Calculated properties

Crystal  Symmetry  Method  Mean atomic volume [Å³/atom]
Pb₂FrF₅  No. 139  r2SCAN+SOC  20